Computed values

[LAK on r2SCAN geometries] non-crystalline InGaZnO4, In atom (neighbours O at 2.06, 2.11, 2.12, 2.22 and 2.51 Å; nearest metal Ga at 2.94 Å; 5.33 Å from the defect) at an O vacancy (charge +1; the missing O was bonded to 1 In, 1 Ga and 2 Zn; nearest metals Ga at 1.9 Å, Zn at 2.0 Å, In at 2.5 Å, Zn at 2.6 Å and Zn at 3.3 Å) (remark: a learned potential made the glass; it may ionize in a larger cell; this form is never the stable one in HSE06): s-projected atomic spin population (PAW sphere) = 0.005 electrons, p-electron spin moment of the atom within its PAW sphere = 0.001 electrons, local d spin magnetization in the PAW sphere = 0.000 electrons